r2SCAN+rVV10 gives BrCl₃Cs₄ in Pm3̄m, No. 221 a formation energy from the elements of -2.22 eV per atom.
r2SCAN+rVV10 gives CsAgZrTe3 in P21/m a mean net atomic charge of Cs from Bader analysis of 0.77 e, a mean net atomic charge of Ag from Bader analysis of 0.05 e, a mean net atomic charge of Zr from Bader analysis of 1.82 e and a mean net atomic charge of Te from Bader analysis of -0.88 e.
r2SCAN+U gives Co3OF5 in Cm an electron effective mass at 10° from the a axis of 23 m_0.
r²SCAN gives In₄La₂PtRh in Amm2, No. 38 a ρ × λ (worst axis) of 24.4 ×10⁻¹⁶ Ω m².
r²SCAN predicts that La2Si4CN6 in Pnma has a band gap pressure coefficient of -0.3 meV/GPa, a calculated band gap volume deformation potential of 0.05 eV, a calculated derivative of the smallest direct gap with respect to ln V of 0.05 eV and a bulk modulus of 163 GPa.
r2SCAN+U shifted to the HSE06 gap predicts that O₈P₂TiY in C2, No. 5 has a b-axis refractive index at 589 nm of 1.73, a n (λ = 589 nm, E at 32° to c) of 1.76 and a real part of the refractive index at 589 nm with the electric field 34° off the a axis of 1.82.
r²SCAN gives Pd₅Sn₂ in Ibam, No. 72 a mean net atomic charge of Pd from Bader analysis of -0.32 e and a mean net atomic charge of Sn from Bader analysis of 0.79 e.
r²SCAN gives Zr2Au3 in P4/nmm a volume-specific absorption cross-section σ_abs/V of a small sphere in H₂O (400–700 nm) of 12 μm²/μm³ and a volume-specific absorption cross-section σ_abs/V of a small sphere in H₂O (700–1350 nm) of 4.9 μm²/μm³.